Computed values

1. C2ZnN2Se2 [C2/m], 0.5 GPa: rVV10 average volume per atom 19 A^3/atom